Simulation summary

rev-vdW-DF2 predicts that the band of the Si-O stretch of O bonded to Hf and Si (mixed with the Hf-O stretch of O bonded to Hf and Si; one mode per cell) at the reacting site after the step O-Hf(C5H5)2Cl* + H2O → O-Hf(C5H5)2(OH)* + HCl (earlier: HfCp2Cl2 binds at O-H and loses Cl as HCl) on α-cristobalite SiO2(101) with 4.9 single silanols per nm² (1.6 nm² cell) (remark: not checked against measurements; the product may have lower forms) has an infrared intensity (per cell, field normal to the surface) of 360 km/mol.